Computed values

NaCrSe2 (space group R3m), (11-20) surface, 7.4 Å film by DFT-PBEsol => net magnetic moment 0.75 μB per atom
CoNiCu (space group P4mm, tetragonal) by SCAN+rVV10 => net magnetic moment 0.80 μB per atom
Cs<sub>2</sub>NiBr<sub>5</sub>(100) surface (space group I4mm, tetragonal), 11.3 Å film by DFT-r2SCAN => net magnetic moment 0.12 μB per atom
CrZrTaC<sub>3</sub>(010) surface (space group Imm2, orthorhombic), 6.7 Å film by DFT-HSE06 => net magnetic moment 0.43 μB per atom